First-principles data

fcc Pd by DFT-PBEsol -> mass per unit volume 12.12 g cm⁻³, average nearest-neighbour interatomic distance 2.742 Å, lattice constant a 3.878 Å, mean distance d$_{avg}$ of the 12 nearest atoms from the Pd site 2.742 Å [lab value: density 12.02 g/cm³ (cubic, 293 K), a = 3.89 Å (fcc, 298 K)]
TiGeO$_{4}$ (space group Pmn2$_{1}$, no. 31) by DFT-PBE -> mass per unit volume 4.990 g cm⁻³, average nearest-neighbour interatomic distance 1.921 Å, lattice constant a 2.935 Å, lattice constant b 9.150 Å, unit-cell edge length c 4.572 Å, mean distance d$_{avg}$ of the 6 nearest atoms from the Ti site 1.971 Å